First-principles data

| Crystal | Symmetry | Theory | Shear modulus (Hill average) [GPa] | Young's modulus (Hill average) [GPa] | Elastic constant C11 [GPa] | Elastic constant C12 [GPa] | Elastic constant C13 [GPa] |
|---|---|---|---|---|---|---|---|
| MgHfO3 | R32, no. 155 | GGA-PBE | 71.16 | 183.9 | 260.8 | 115.2 | 86.47 |